crystal	space group	system	experiment	functional	remark	result
AsB₃N₂	#187	-	-	HSEsol	-	computed band gap 0.32 eV
Fe3CoB2	Fmm2	-	-	PET-OMat-S (machine-learned potential)	-	volume 8.9 Å³/atom
delta-hafnium nitride	-	-	formation enthalpy -88.2 kcal/mol (B1, 298 K)	revTPSS	-	energy of formation -1.86 eV/atom
GeO₄Sn	#65	-	-	DFT (PBEsol)	-	volume 10.8 Å³/atom
ZrNi3	Pm-3m	on the lattice of TiNi3	-	r²SCAN+rVV10	doubtful: the average over energy may be far from the value at the Fermi level itself, and can even change the other way	density of states within about 0.2 eV of the Fermi level 0.678 states/eV per atom; mean Fermi velocity 1.554 10⁵ m/s
InGa3Al2N6	Cm	-	-	WC	doubtful: it includes the strain energy of another functional's geometry	energy of formation -0.70 eV/atom
Cu₃HfNaSe₄	#215	-	-	DFT (PBE)	-	computed band gap 1.30 eV
Mn₂OSe	#166	P = 10 GPa	-	DFT (PBEsol)	-	net moment 1.92 μB/atom
N₅Nb₃Zr₂	#166	-	-	MACE-MPA-0 (machine-learned potential)	-	volume 11.5 Å³/atom
O₆Sr₂TiZr	#87	[110] axis strained by -2.25%, remaining dimensions unchanged	-	DFT (r2SCAN)	-	energy relative to the unstrained cell 7.000 meV/atom; uniaxial stress, positive in tension -7.491 GPa
C₃HfTaV	#156	-	-	DFT (PBEsol)	-	density of states within about 0.2 eV of the Fermi level 0.279 states/eV per atom; Drude plasma energy (mean over directions) 3.835 eV; Drude plasma energy (in the basal plane) 3.947 eV; Drude plasma energy (along c) 3.602 eV; resistivity times mean free path, ρλ (mean over directions) 16.89 10⁻¹⁶ Ω m²; resistivity times mean free path, ρλ (in the basal plane) 15.74 10⁻¹⁶ Ω m²
GeC (germanium carbide)	#44	-	-	rev-vdW-DF2	-	lattice constant a 2.715 Å; lattice constant b 3.170 Å; lattice constant c 19.80 Å; density 4.948 g/cm³; mean distance to the nearest neighbour 1.852 Å